First-principles data

* SrPdCu4 in F-43m: DFT (r2SCAN) nearest neighbours (Cu–Cu) 2.50 Å, nearest neighbours (Pd–Cu) 2.97 Å, nearest neighbours (Sr–Cu) 2.98 Å
* TbAlTeO6 in P312: DFT (r2SCAN) distance to the next valence band 0.11 eV
* Ce3Cu4Ge4 in Immm: DFT (r2SCAN) nearest neighbours (Cu–Cu) 2.47 Å, nearest neighbours (Cu–Ge) 2.50 Å, nearest neighbours (Ge–Ge) 2.50 Å, nearest neighbours (Ce–Ge) 3.02 Å
* ordered FrBr<sub>0.75</sub>Cl<sub>0.25</sub> in Pm-3m: r²SCAN+rVV10 shifted to the HSE06 gap refractive index at long wavelengths 1.64, electronic permittivity 2.70, refractive index at 589 nm 1.67, Abbe number 38, onset of direct absorption at 1 per μm 5.18 eV, computed onset above band gap 0.11 eV
* ordered Mg<sub>0.5</sub>Zn<sub>0.5</sub>Ga<sub>2</sub> in Pmmm: DFT (r2SCAN) interband ε2 (3 eV) 7.8, interband ε2 (5 eV) 1.4
* K<sub>4</sub>O<sub>12</sub>Pu<sub>3</sub>U in Immm: DFT (r2SCAN) magnetic moment 0.50 μB/atom
* Ga<sub>2</sub>Se<sub>4</sub>Zn in P-42m: DFT (r2SCAN) r2SCAN gap without the coupling 1.68 eV [measured: Ga2Se4Zn (phase not stated): band gap = 2.2 eV (298 K, approximate value)]
* AuNb<sub>3</sub>Ta<sub>2</sub> in P4/mmm: DFT (r2SCAN) absorption of a small sphere in water (400 to 700 nm) 15 μm²/μm³, absorption of a small sphere in water (700 to 1350 nm) 3.9 μm²/μm³
* CdK<sub>2</sub>PuS<sub>4</sub> in P2/m: r²SCAN+rVV10 effective density of valence states at 300 K 5.3e+19 per cm³, distance to the next valence band of its spin 0.18 eV, distance to the valence top of the other spin 0.38 eV
* LiO<sub>6</sub>RuSr<sub>3</sub> in R-3c: DFT (r2SCAN) mean Bader basin volume (Li) 3.5 Å³, mean Bader basin volume (Sr) 16.2 Å³, mean Bader basin volume (Ru) 9.6 Å³, mean Bader basin volume (O) 14.5 Å³
* Ni<sub>2</sub>PdTi<sub>3</sub> in P4/mmm: DFT (r2SCAN) bulk modulus 157 GPa
* Fe<sub>2</sub>Si<sub>2</sub>Tb in I4/mmm: DFT (r2SCAN) Curie temperature without 4f moments 964 K, mean field temperature without 4f moments 1590 K, Curie Weiss temperature without 4f moments 1590 K, magnon bandwidth 711 meV
* Ca<sub>2</sub>Rh<sub>2</sub>Si in C2/c: DFT (r2SCAN) formation energy -0.78 eV/atom
* Br<sub>2</sub>ClI<sub>3</sub>K<sub>6</sub> in C2/m: r²SCAN+rVV10 nearest neighbours (K–Cl) 3.20 Å, nearest neighbours (K–Br) 3.29 Å, nearest neighbours (K–I) 3.44 Å
* NdCoGe in P4/nmm: DFT (r2SCAN) reflectance (450 nm) 41 %, reflectance (550 nm) 40 %, reflectance (633 nm) 44 %, reflectance (650 nm) 45 %
* Mn<sub>2</sub>Sb<sub>2</sub>Yb in P-3m1: r²SCAN+rVV10 mean Bader charge (Yb) 1.42 e, mean Bader charge (Mn) 0.71 e, mean Bader charge (Sb) -1.42 e
* CCaGaRu<sub>2</sub> in Cmcm: DFT (r2SCAN) resistivity times mean free path along worst axis 38.3 ×10⁻¹⁶ Ω m²
* GaLa<sub>3</sub>Sn<sub>2</sub> in Pnma: DFT (r2SCAN) electrons per atom (filled shells, Ga 4p) 2.1, band centre from the Fermi level (filled shells, Ga 4p) -2.42 eV, electrons per atom (filled shells, Sn 5s) 1.3, band centre from the Fermi level (filled shells, Sn 5s) -7.19 eV, electrons per atom (filled shells, Sn 5p) 2.8, band centre from the Fermi level (filled shells, Sn 5p) -1.87 eV
* ordered Cs<sub>0.5</sub>Li<sub>0.5</sub>BCl<sub>4</sub> in R-3: r²SCAN+rVV10 shifted to the HSE06 gap onset of direct absorption at 1 per μm 7.74 eV, computed onset above band gap 0.04 eV, onset of direct absorption at 10 per μm 8.00 eV, direct absorption at 589 nm 0.00 per μm, efficiency of an ideal solar cell 0.5 μm thick by direct absorption 0.0 %
* PdPt<sub>4</sub>Sr in P-6m2: DFT (r2SCAN) states at Fermi level with spin-orbit coupling 0.55 per eV per atom
* ScMgNi4 in F-43m: DFT (r2SCAN) field gradient Vzz (Sc) 0.00 ×10²¹ V/m², field gradient Vzz (Mg) 0.00 ×10²¹ V/m², field gradient Vzz (Ni) -2.51 ×10²¹ V/m², field gradient's asymmetry (Ni) 0.00, quadrupole coupling size (Ni) 9.82 MHz, highest NQR line (Ni) 4.91 MHz
* BiCu6O8Br in Fm-3m: r²SCAN+U sizes of spin moments (with spin-orbit coupling, Cu) 0.65 μB
* Au<sub>5</sub>PtSc<sub>6</sub> in Immm: DFT (r2SCAN) plasma frequency 4.96 eV, rms Fermi velocity 5.55 ×10⁵ m/s, resistivity times mean free path 11.7 ×10⁻¹⁶ Ω m², lowest plasma frequency 4.63 eV, highest plasma frequency 5.34 eV, resistivity times mean free path along best axis 10.2 ×10⁻¹⁶ Ω m²
* Al<sub>7</sub>La<sub>3</sub>Pt<sub>4</sub> in C2/m: DFT (r2SCAN) absorption of a small sphere in water (400 to 700 nm) 19 μm²/μm³, absorption of a small sphere in water (700 to 1350 nm) 4.3 μm²/μm³
* In<sub>2</sub>LaRh<sub>3</sub> in P6/mmm: DFT (r2SCAN) elastic constant (C11) 197 GPa, elastic constant (C12) 90.2 GPa, elastic constant (C13) 82.0 GPa, elastic constant (C33) 211 GPa, elastic constant (C44) 50.6 GPa
* C<sub>24</sub>H<sub>36</sub>N<sub>2</sub>O<sub>6</sub>S<sub>2</sub> in P-1: r²SCAN+rVV10 formation energy -0.30 eV/atom
* KPu2Br5 in Immm: r²SCAN+rVV10 electron effective mass 3.00 m_e
* CuGa<sub>3</sub>Ni<sub>4</sub>Y<sub>2</sub> in P-4m2: DFT (r2SCAN) shear modulus 36.3 GPa, Young's modulus 99.2 GPa, Poisson ratio 0.37, density 7.27 g/cm³, hydrostatic bulk modulus 122 GPa, universal anisotropy index 1.1
* CuPt<sub>5</sub>Ti<sub>6</sub> in C2/m: DFT (r2SCAN) plasma frequency 3.74 eV, rms Fermi velocity 3.57 ×10⁵ m/s, resistivity times mean free path 13.5 ×10⁻¹⁶ Ω m², lowest plasma frequency 3.23 eV, highest plasma frequency 4.25 eV, resistivity times mean free path along best axis 11.3 ×10⁻¹⁶ Ω m²
* Br<sub>6</sub>CrTlY in C2: r²SCAN+U+rVV10 shifted to the HSE06 gap refractive index at 589 nm (at 38° from a) 1.90, refractive index at 589 nm (along b) 1.93, refractive index at 589 nm (at 42° from c) 1.94
* Ge<sub>2</sub>Ni<sub>5</sub>Sr in Immm: DFT (r2SCAN) shear modulus 57.1 GPa, Young's modulus 148 GPa, Poisson ratio 0.29, density 7.50 g/cm³, hydrostatic bulk modulus 118 GPa, universal anisotropy index 0.58
* C<sub>2</sub>NbZr<sub>2</sub> in C2/m: DFT (r2SCAN) mean interband ε2 from 800 to 2500 nm 30